With r²SCAN, we obtain for chlorine substituting for oxygen in amorphous indium gallium oxide with In:Ga = 3:1 (remark: a learned potential made the glass; not checked against measurements; the sites that gave a value needn't be typical) a width (standard deviation) of the distribution over sites of V_O filling energies (from half a molecule of Cl2, charge going from 0 to +1, E_F = E_CBM) of 0.36 eV. Calculations on a single Cl-for-O substitution in amorphous-phase InGaZnO4 with DD-PBE0 (remark: a learned potential made the glass; not checked against measurements) yield a width (standard deviation) of the distribution over sites of V_O filling energies (from half a molecule of Cl2, charge going from 0 to +1, E_F = E_CBM) of 0.64 eV.